With PBEsol + non-self-consistent spin-orbit coupling on rescaled r2SCAN geometries, we obtain for an unsupported (001) film with a thickness of 0.55 nm, made of HfSi₂ (space group Cmcm) (conduction along [11̄0] at 300 K, 3 atomic planes thick) (remark: not checked against measurements) a ballistic conductance per width of 3.96 G₀/nm, a ballistic conductance per cross-sectional area of 0.566 ×10¹⁵ S/m², a ratio to the bulk's ballistic conductance per area of 2.23 and a ratio to the bulk's conductivity (at the same constant relaxation time) of 2.78.
Calculations on a free-standing 0.2 nm thick (112) film of Pt2Si (space group I4/mmm) (1 atomic layer, 300 K, current along [1-10]) with PBEsol + non-self-consistent spin-orbit coupling on rescaled r2SCAN geometries (remark: not checked against measurements) yield a ballistic conductance per width (Fermi level shifted by -0.2 eV) of 4.74 G₀/nm, a ballistic conductance per width (Fermi level shifted by -0.1 eV) of 4.80 G₀/nm, a ballistic conductance per width (Fermi level shifted by +0.1 eV) of 2.98 G₀/nm and a ballistic conductance per width (Fermi level shifted by +0.2 eV) of 3.03 G₀/nm.
With PBEsol + non-self-consistent spin-orbit coupling on rescaled r2SCAN geometries, we obtain for an unsupported (001) film with a thickness of 2.8 nm, made of Al₃Zr (space group I4/mmm) (D0₂₃-type film of 19 atomic planes, Al termination on both sides, surface cut 2.14 Å above the first Al/Zr plane beneath, T = 300 K, I ∥ [110]) (remark: not checked against measurements) a ballistic conductance per width of 16.4 G₀/nm, a ballistic conductance per cross-sectional area of 0.456 ×10¹⁵ S/m², a ratio to the bulk's ballistic conductance per area of 1.05 and a ratio to the bulk's conductivity (at the same constant relaxation time) of 0.951.
Calculations on an unsupported (111) film with a thickness of 0.68 nm, made of Pt (space group Fm3̄m) (thickness: 3 atomic layers, top-side adsorbate: ordered N at 7.5 atoms/nm², temperature: 300 K, transport direction: [101̄]) with DFT (PBEsol) (remark: not checked against measurements; the adsorbed layer is unstable against desorbing as molecules) yield a ballistic conductance per width of 8.17 G₀/nm, a ballistic conductance per cross-sectional area of 0.933 ×10¹⁵ S/m², a ratio to the bulk's ballistic conductance per area of 0.436, a ratio to the bulk's conductivity (at the same constant relaxation time) of 0.268 and a ratio to the clean film's ballistic conductance (along the same crystal direction) of 0.488.
With r2SCAN meta-GGA, we obtain for an unsupported (110) film with a thickness of 2.2 nm, made of Os₂Al₃ (space group I4/mmm) (conduction along [11̄0] at 300 K, 10 atomic planes thick) (remark: not checked against measurements) a ballistic conductance per width (Fermi level shifted by -0.2 eV) of 17.7 G₀/nm, a ballistic conductance per width (Fermi level shifted by -0.1 eV) of 16.1 G₀/nm, a ballistic conductance per width (Fermi level shifted by +0.1 eV) of 11.2 G₀/nm and a ballistic conductance per width (Fermi level shifted by +0.2 eV) of 10.1 G₀/nm.